Computed values

Formula, Case, Functional, Remark, Result
single W-for-Ni substitution 0.1 Å under the mixed Ni–Si termination of NiSi(010), axes chosen so that b < a < c, rev-vdW-DF2, this method missed its lab check on pure metals, "substitution energy (W taken from solid W, Ni returned to ferromagnetic solid Ni) 2.11 eV; segregation energy (from the like site 5.0 Å deep, negative if this site is favored) -0.08 eV"
single gallium atom substituted into the copper lattice 5.4 Å beneath the (100) face, -, rev-vdW-DF2, this method missed its lab check on pure metals, "substitution energy (Ga taken from gaseous GaH3 minus 3/2 H2, Cu returned to solid Cu) -1.88 eV"
Ni_Ta defect 0.8 Å beneath the Si-terminated (10-12) surface of TaSi2, -, rev-vdW-DF2, this method missed its lab check on pure metals, "substitution energy (Ni taken from ferromagnetic solid Ni, Ta returned to solid Ta) 0.77 eV; segregation energy (from the like site 4.2 Å deep, negative if this site is favored) -1.57 eV"
Al in place of one Si atom in the top plane of the Si-terminated hexagonal MoSi2(10-11) surface, -, BEEF-vdW on rescaled rev-vdW-DF2 geometries, the same calculation in rev-vdW-DF2 missed its lab check on pure metals, "substitution energy (Al taken from solid Al, Si returned to solid Si) 0.18 eV; segregation energy (from the like site 4.5 Å deep, negative if this site is favored) 0.10 eV"
substitutional Ti atom in the top layer of Ru(10-10), -, BEEF-vdW on rescaled rev-vdW-DF2 geometries, the same calculation in rev-vdW-DF2 missed its lab check on pure metals, "substitution energy (Ti taken from solid Ti, Ru returned to solid Ru) -1.57 eV; segregation energy (from the like site 4.6 Å deep, negative if this site is favored) -0.47 eV"
N in place of one Mo atom 4.4 Å below the Mo(110) surface, N relaxes off the site, BEEF-vdW on rescaled rev-vdW-DF2 geometries, the same calculation in rev-vdW-DF2 missed its lab check on pure metals, "substitution energy (N taken from gaseous NH3 minus 3/2 H2, Mo returned to solid Mo) 2.55 eV"
single oxygen atom substituted into the iridium lattice 2.2 Å beneath the (111) face, O displaced from the lattice site after relaxation, RPBE on rescaled rev-vdW-DF2 geometries, the same calculation in rev-vdW-DF2 missed its lab check on pure metals, "substitution energy (O taken from gaseous H2O minus H2, Ir returned to solid Ir) 3.94 eV; segregation energy (from the like site 4.4 Å deep, negative if this site is favored) -0.49 eV"
Ga in place of one Al atom 4.9 Å below the Al/Sc-terminated Al3Sc(111) surface, -, RPBE on rescaled rev-vdW-DF2 geometries, the same calculation in rev-vdW-DF2 missed its lab check on pure metals, "substitution energy (Ga taken from gaseous GaH3 minus 3/2 H2, Al returned to solid Al) -1.24 eV"
substitutional Sn atom in the top layer of Pt(111), -, r2SCAN+rVV10 on rescaled rev-vdW-DF2 geometries, the same calculation in rev-vdW-DF2 missed its lab check on pure metals, "substitution energy (Sn taken from solid α-Sn, Pt returned to solid Pt) -2.30 eV; segregation energy (from the like site 4.6 Å deep, negative if this site is favored) -0.80 eV"
I in place of one Si atom 5.1 Å below the Si-terminated C49-TiSi2(021) surface, axes a < c < b, rev-vdW-DF2, this method missed its lab check on pure metals; the real surface would probably be partly covered by its own adatoms, "substitution energy (I taken from gaseous HI minus ½ H2, Si returned to solid Si) 2.96 eV"
substitutional Ag atom in the top layer of Pd(111), -, r2SCAN+rVV10 on rescaled rev-vdW-DF2 geometries, the same calculation in rev-vdW-DF2 missed its lab check on pure metals, "substitution energy (Ag taken from solid Ag, Pd returned to solid Pd) -0.36 eV; segregation energy (from the like site 4.5 Å deep, negative if this site is favored) -0.29 eV"
substitutional In on one Si site 3.0 Å below the Si-terminated NiSi2(111) surface, -, RPBE on rescaled rev-vdW-DF2 geometries, the same calculation in rev-vdW-DF2 missed its lab check on pure metals, "substitution energy (In taken from gaseous InH3 minus 3/2 H2, Si returned to solid Si) -0.80 eV; segregation energy (from the like site 4.6 Å deep, negative if this site is favored) -0.06 eV"
substitutional Cu on one Si site 1.9 Å below the Si-terminated NbSi2(10-12) surface, -, BEEF-vdW on rescaled rev-vdW-DF2 geometries, the same calculation in rev-vdW-DF2 missed its lab check on pure metals, "substitution energy (Cu taken from solid Cu, Si returned to solid Si) 1.57 eV; segregation energy (from the like site 4.1 Å deep, negative if this site is favored) 0.02 eV"
"As_Ni in NiAl(110) (Al/Ni-terminated, site depth 4.2 Å)", -, BEEF-vdW on rescaled rev-vdW-DF2 geometries, the same calculation in rev-vdW-DF2 missed its lab check on pure metals, "substitution energy (As taken from gaseous AsH3 minus 3/2 H2, Ni returned to ferromagnetic solid Ni) 2.02 eV"
Al-terminated γ-TiAl(110) surface with one topmost-layer Al atom replaced by Ni, hkl relative to the axes of the 4-atom unit cell, rev-vdW-DF2, this method missed its lab check on pure metals, "substitution energy (Ni taken from ferromagnetic solid Ni, Al returned to solid Al) 0.35 eV; segregation energy (from the like site 5.5 Å deep, negative if this site is favored) 0.00 eV"
single nickel atom substituted into the tungsten lattice 4.4 Å beneath the (110) face, -, BEEF-vdW on rescaled rev-vdW-DF2 geometries, the same calculation in rev-vdW-DF2 missed its lab check on pure metals, "substitution energy (Ni taken from ferromagnetic solid Ni, W returned to solid W) 1.09 eV"
Hf substituting for one Al atom at a depth of 4.7 Å in Al-terminated θ-CuAl2(001), -, BEEF-vdW on rescaled rev-vdW-DF2 geometries, the same calculation in rev-vdW-DF2 missed its lab check on pure metals, "substitution energy (Hf taken from solid Hf, Al returned to solid Al) -0.35 eV"
substitutional Ag on one Si site 4.5 Å below the Si-terminated CoSi2(111) surface, -, RPBE on rescaled rev-vdW-DF2 geometries, the same calculation in rev-vdW-DF2 missed its lab check on pure metals; the thin clean slab is slightly more stable with its upper planes slid, "substitution energy (Ag taken from solid Ag, Si returned to solid Si) 2.22 eV; segregation energy (from the like site 6.1 Å deep, negative if this site is favored) 0.01 eV"
I_Si defect 2.1 Å beneath the Sc-terminated (010) surface of ScSi, axes c < a < b, rev-vdW-DF2, this method missed its lab check on pure metals, "substitution energy (I taken from gaseous HI minus ½ H2, Si returned to solid Si) 1.54 eV; segregation energy (from the like site 5.4 Å deep, negative if this site is favored) -0.37 eV"
"As_Si in Mo3Si(110) (Si-terminated, top-plane site)", -, BEEF-vdW on rescaled rev-vdW-DF2 geometries, the same calculation in rev-vdW-DF2 missed its lab check on pure metals, "substitution energy (As taken from gaseous AsH3 minus 3/2 H2, Si returned to solid Si) -1.39 eV; segregation energy (from the like site 3.2 Å deep, negative if this site is favored) -1.84 eV"
In_Ti defect 1.3 Å beneath the Al-terminated (110) surface of Al3Ti, In displaced from the lattice site after relaxation, rev-vdW-DF2, this method missed its lab check on pure metals; not fully relaxed, "substitution energy (In taken from gaseous InH3 minus 3/2 H2, Ti returned to solid Ti) -0.47 eV; segregation energy (from the like site 4.0 Å deep, negative if this site is favored) -0.51 eV"
"Ag_Rh in RhAl(110) (Al/Rh-terminated, site depth 0.2 Å)", -, RPBE on rescaled rev-vdW-DF2 geometries, the same calculation in rev-vdW-DF2 missed its lab check on pure metals, "substitution energy (Ag taken from solid Ag, Rh returned to solid Rh) 1.10 eV; segregation energy (from the like site 4.3 Å deep, negative if this site is favored) -1.43 eV"
I in place of one Rh atom 2.2 Å below the Rh(111) surface, -, BEEF-vdW on rescaled rev-vdW-DF2 geometries, the same calculation in rev-vdW-DF2 missed its lab check on pure metals, "substitution energy (I taken from gaseous HI minus ½ H2, Rh returned to solid Rh) 2.11 eV; segregation energy (from the like site 4.3 Å deep, negative if this site is favored) -0.15 eV"
Sb in place of one Co atom 1.9 Å below the ferromagnetic Co(0001) surface, -, BEEF-vdW on rescaled rev-vdW-DF2 geometries, the same calculation in rev-vdW-DF2 missed its lab check on pure metals, "substitution energy (Sb taken from gaseous SbH3 minus 3/2 H2, Co returned to ferromagnetic solid Co) -0.32 eV; segregation energy (from the like site 4.0 Å deep, negative if this site is favored) 0.24 eV"